DFT results

compound  system  theory  remark  result
3C-carborundum  Sb–vacancy complex (Sb_{Si}–V_{Si}), minimum-energy geometry along the jump path  hybrid DFT (HSE06)  not checked against measurements  lowest principal value of the defect elastic dipole, q = +1, Fermi energy at the valence-band maximum (expansion positive) -21.8 eV; middle of the three eigenvalues of the elastic dipole P, charge state q = +1, Fermi level pinned at the VBM, P > 0 for expansion -0.3 eV; maximum principal elastic dipole, charge +1, EF − E_VBM = 0 (positive for expansion) 13.3 eV
baddeleyite-type hafnium(IV) oxide  Al–Cu complex (Al_{Hf}–Cu_{i}), ground-state configuration in each charge state  DFT (r2SCAN)  not checked against measurements  lowest principal value of the defect elastic dipole, q = +2, Fermi energy at the valence-band maximum (expansion positive) -5.4 eV; middle of the three eigenvalues of the elastic dipole P, charge state q = +2, Fermi level pinned at the VBM, P > 0 for expansion 2.3 eV; maximum principal elastic dipole, charge +2, EF − E_VBM = 0 (positive for expansion) 6.0 eV
hexagonal gallium mononitride  Mn–Sn complex (Mn_{Ga}–Sn_{Ga}), ground-state configuration in each charge state  DD-r2SCAN  not checked against measurements  lowest eigenvalue of the elastic dipole tensor in charge state 0 (positive for lattice expansion) 13.4 eV; intermediate principal elastic dipole component, charge 0 (sign convention: positive = expansive) 13.6 eV; highest principal component of the elastic dipole tensor, P_max (charge state 0, positive for expansion of the host) 14.4 eV